We ran HSE on B on Al's site next to Y on Al's site in wurtzite AlN (space group P63mc) (charge -1, spin 1/2, about Cs symmetry, nucleus: Al with 4 N at 1.85 to 1.90 Å, 4.6 Å from the atom with the most spin) (remark: rough, as it's sensitive to the k-mesh; the isotropic part lacks core polarization) and found that its smallest-magnitude principal value of the ²⁷Al hyperfine tensor is 11.1 MHz, its intermediate-magnitude principal value of the ²⁷Al hyperfine tensor is 11.6 MHz and its principal ²⁷Al hyperfine coupling of largest magnitude is 13.9 MHz.

We ran HSE on the N_O–H_i complex in theta-aluminum oxide (charge -1, spin 1/2, on the O site with 3 Al at a mean 1.83 Å, about Cs symmetry, nucleus: Al with 6 O at 1.82 to 2.01 Å, 4.1 Å from the atom with the most spin, mean of 2 alike) (remark: this charge is never the stable one; the isotropic part lacks core polarization) and found that its smallest-magnitude principal value of the ²⁷Al hyperfine tensor is 38.5 MHz, its intermediate-magnitude principal value of the ²⁷Al hyperfine tensor is 38.5 MHz and its principal ²⁷Al hyperfine coupling of largest magnitude is 42.4 MHz.